DFT results

When PbCa3Te4 (space group Pmmm, no. 47) is calculated with r2SCAN+rVV10 shifted to the HSE06 gap, the a-axis refractive index at 589 nm is 3.11, the index of refraction along b at a wavelength of 589 nm is 4.42 and the refractive index for 589 nm light polarised parallel to the c-axis is 3.09.

We ran r2SCAN+U shifted to the HSE06 gap on Zr11VO24 (space group Pmm2) and found that its a-axis refractive index at 589 nm is 2.21, its index of refraction along b at a wavelength of 589 nm is 2.21 and its refractive index for 589 nm light polarised parallel to the c-axis is 2.10.

When NiB2S4O16 (space group C2/c, no. 15) is calculated with r2SCAN+U shifted to the HSE06 gap, the n (λ = 589 nm, E at 24° to c) is 1.60, the principal refractive index at 589 nm (12° from a) is 1.61 and the index of refraction along b at a wavelength of 589 nm is 1.63.

When Ba3BO3P (space group P63/mmc, no. 194) is calculated with r2SCAN shifted to the HSE06 gap, the refractive index at 589 nm (E ⊥ c) is 2.37 and the refractive index for 589 nm light polarised parallel to the c-axis is 2.35.

We ran r2SCAN+rVV10 shifted to the HSE06 gap on Sr2BaNa3Sb2As (space group Amm2, no. 38) and found that its a-axis refractive index at 589 nm is 3.54, its index of refraction along b at a wavelength of 589 nm is 3.75 and its refractive index for 589 nm light polarised parallel to the c-axis is 3.69.

When Ba2Sr2La2Cu6O13 (space group Fmm2) is calculated with r2SCAN shifted to the HSE06 gap, the a-axis refractive index at 589 nm is 2.63, the index of refraction along b at a wavelength of 589 nm is 3.28 and the refractive index for 589 nm light polarised parallel to the c-axis is 2.35.

We ran r2SCAN+rVV10 shifted to the HSE06 gap on PaLa2Rb2S6 (space group C2/m, no. 12) and found that its n(589 nm, E ⊥ ab) is 2.06, its a-axis refractive index at 589 nm is 2.67 and its index of refraction along b at a wavelength of 589 nm is 2.66.

We ran r2SCAN+U shifted to the HSE06 gap on FeCoMg14O16 (space group Pmmm, no. 47) and found that its a-axis refractive index at 589 nm is 1.78, its index of refraction along b at a wavelength of 589 nm is 1.78 and its refractive index for 589 nm light polarised parallel to the c-axis is 1.76.